crystal; theory; free-carrier plasma energy without interband screening [eV]; lowest-energy plasmon [eV]; solar absorptance of an opaque sample [%]; visible light transmittance of a 10 nm film [%]; mean imaginary part of the interband dielectric function from 800 to 2500 nm
L12 Pt3Er; r2SCAN; 5.08; 10.33; 45; 14; 17